DFT (PBEsol) gives KTaO₃ (C2/m, No. 12) a mean nearest-neighbour (NN) distance of potassium for a coordination number of 4 of 2.681 Å.